Computed values

Within optB88-vdW//rev-vdW-DF2, the Langmuir–Hinshelwood step SiI* + H* → HI* + Si* on Si-terminated Mo3Si(110) (remark: the same calculation in rev-vdW-DF2 missed its lab check; the path may rise further; only an estimate, as no saddle converged) is found to have an activation barrier from the separately adsorbed reactants of 1.32 eV.